Task: estimate the r2SCAN result for the fcc Rh(111)/hcp Ru(0001) (2 atomic layers)/fcc Rh(111) stack (listed from the bottom up, strained by up to 0.4%, close-packed rows parallel, the two leads aligned) (remark: an idealized interface).
Answer: interlayer spacing (between the Ru and the upper Rh) 2.16 Å and shortest Ru-Rh distance (between the Ru and the upper Rh) 2.66 Å

Q: What does r2SCAN give for the Si-terminated fluorite CoSi2(111) / C11b MoSi2(110) junction (listed from the bottom up, matched at 4:3 surface cells, strained by up to 2.2%, close-packed rows parallel) (remark: an idealized interface; a lower structure may exist)?
A: The interlayer spacing (between the lower CoSi2 and the upper MoSi2) is 1.91 Å, the shortest Si-Si distance (between the lower CoSi2 and the upper MoSi2) is 2.44 Å, the shortest Si-Mo distance (between the lower CoSi2 and the upper MoSi2) is 2.59 Å, the shortest Co-Si distance (between the lower CoSi2 and the upper MoSi2) is 2.30 Å and the shortest Co-Mo distance (between the lower CoSi2 and the upper MoSi2) is 2.85 Å.